{"formula": "uncovered (111) face of nickel", "case": "surface Ni atom (bonded to 9 Ni, and to O of the adsorbate; 0.1 Å above the adsorbate-free surface's top heavy atom; one of 2 alike) beside the adsorbed product of the step MoO2Cl2 → MoO2Cl* + Cl*, coverage 1.20 per nm²", "xc": "PBEsol ΔSCF on r²SCAN+rVV10 geometries", "remark": "its lab check passed, but had no case like this; the product may have lower forms; about the mean of a spin-split line", "core-level Ni 2p3/2 binding-energy shift (relative to the substrate's own line) [eV]": -0.06}
{"formula": "α-GeTe", "case": "O-on-Te substitution", "xc": "r²SCAN+rVV10", "Bader charge of the O atom (defect charge -3) [e]": -1.29, "Bader charge of the O atom (defect charge -4) [e]": -1.31}